1. h-boron nitride, silicon on the boron site (Si_B), at the measured lattice, charge 0, spin 1/2, about C3v symmetry, nucleus: B with 3 N at 1.45 Å, 4.05 Å from the atom with the most spin, mean of 3 alike: HSE e²qQ/h for ¹¹B 3.72 MHz, η 0.00, spin-up minus spin-down electron count in the atom's Voronoi cell 0.001 electrons